Computed values

With DFT (LDA), we obtain for Pb2SeSO6 (space group Pm) an orientationally averaged effective hole mass (harmonic average) of 1.919 m₀.

With DFT-PBEsol, we obtain for rhombohedral Li2NbO6Ta (space group #148) an orientationally averaged effective hole mass (harmonic average) of 1.764 m₀, an isotropic shear modulus μ (Hill approximation) of 99.41 GPa, an aggregate Young's modulus Y (VRH) of 243.9 GPa, an elastic stiffness constant C11 of 270.3 GPa and an elastic stiffness constant C12 of 51.69 GPa.

With DFT-PBEsol, we obtain for triclinic Ge2OS5Sn (space group #1) (remark: doubtful) an orientationally averaged effective hole mass (harmonic average) of 1.121 m₀.

Calculations on NaLiTaNbS6 (space group R3) with DFT-PBE yield an orientationally averaged effective hole mass (harmonic average) of 1.053 m₀.

With PBE+D3(BJ), we obtain for rhombohedral BiSbSe2Te (space group #160) an orientationally averaged effective hole mass (harmonic average) of 0.123 m₀.

Calculations on monoclinic MgO3Ti (space group #12) with WC yield an orientationally averaged effective hole mass (harmonic average) of 2.073 m₀.

With DFT (LDA), we obtain for monoclinic Cd2Hg2Mg3Se8Zn (space group #8) an orientationally averaged effective hole mass (harmonic average) of 0.204 m₀.

With DFT-PBE, we obtain for monoclinic Al2As4Ga3P (space group #8) an orientationally averaged effective hole mass (harmonic average) of 0.145 m₀ and an excess enthalpy over a mechanical mixture of Cm Ga3Al2P5 and Cm Ga3Al2As5 of 6.267 meV per atom.